{"formula": "TaMoB₂", "sg": "Amm2, orthorhombic", "case": "(013) surface", "xc": "r2SCAN", "surface energy σ [J/m2]": 3.09}
{"formula": "Ni₃Pt₄Ga", "sg": "I4/mmm, tetragonal", "xc": "r2SCAN", "spin polarization P of the electric current (P < 0 for minority spin) [%]": 34, "minimum plasma energy ħω_p over all directions [eV]": 4.21, "intraband plasma frequency maximised over crystal directions [eV]": 4.83, "ρλ product [10⁻¹⁶ Ω m²]": 10.8, "resistivity × electron MFP, best axis [10⁻¹⁶ Ω m²]": 9.8, "ρλ along the worst axis [10⁻¹⁶ Ω m²]": 13.6}
{"formula": "La₂₇Ir₁₇Ga", "sg": "P1, triclinic", "case": "Ga at infinite dilution", "xc": "r2SCAN", "remark": "with the Ga on La", "dopant heat of solution ΔH_sol [eV]": -0.87, "dopant ΔH_sol at saturation [eV]": 0.19, "solute misfit volume ΔV [Å^3]": -3.2, "dopant–vacancy binding energy [eV]": 0.08}
{"formula": "Dy2AlS", "sg": "Cmcm", "xc": "r2SCANh", "remark": "4f moments left out", "net spin moment [μB per atom]": 0.00}